Computed values

crystal; space group; system; method; mean distance to the nearest neighbour [Å]; distance between the film's outermost nuclei [Å]; shortest distance between two atoms [Å]
Mo5Ta4Ti; P4/mmm, tetragonal; (110) surface, 4.5 Å thick layer; r2SCAN meta-GGA; 2.637; 2.133; 2.609